Simulation summary

## tetragonal Fe₆HfSc₂ (No. 141), transition: Curie
PBE force theorem, mean field results
mean-field Curie temperature from the magnetic force theorem: 1300 K

## L10 FeNi (P4/mmm), transition: Curie
PBE force theorem, mean field results
mean-field Curie temperature from the magnetic force theorem: 1557 K

## Mn2Co5Sb (I41/amd), transition: Curie
PBE force theorem, mean field results
mean-field Curie temperature from the magnetic force theorem: 1401 K

## tetragonal Fe₈C (No. 139), transition: Curie
PBE force theorem, mean field results
mean-field Curie temperature from the magnetic force theorem: 1757 K

## HfFeRu4Ge2 (I41/amd), transition: Curie
PBE force theorem, mean field results
mean-field Curie temperature from the magnetic force theorem: 569 K

## cubic RhCoMnGe (No. 216), transition: Curie
PBE force theorem, mean field results
mean-field Curie temperature from the magnetic force theorem: 1107 K

## YCo4Ni (P6/mmm), transition: Curie
PBE force theorem, mean field results
mean-field Curie temperature from the magnetic force theorem: 1169 K

## tetragonal Co₆P (No. 123), transition: Curie
PBE force theorem, mean field results
mean-field Curie temperature from the magnetic force theorem: 1106 K